First-principles data

At the DFT (r2SCAN) level, an O atom (bonded to 1 In, 1 Ga and 1 Zn; 3.57 Å from the defect) at interstitial H (charge -1; as a hydroxyl; nearest metals Ga at 2.3 Å, Ga at 2.5 Å, Zn at 2.8 Å, In at 2.9 Å and In at 3.0 Å) in amorphous-phase InGaZnO4 (remark: not checked against measurements; a learned potential made the glass; it may ionize in a larger cell; metals trap two of the electrons, and in HSE06 such forms are almost never as stable as charge +1; includes a lasting rearrangement of the glass; without the cell's charged background, about 0.2 eV higher per unit of positive charge; with the core hole its sign may differ) shows an initial-state O 1s binding-energy shift (relative to its element's mean in the defect-free film) of -0.28 eV and an initial-state O 1s binding-energy shift (relative to the same atom without the defect) of -0.01 eV.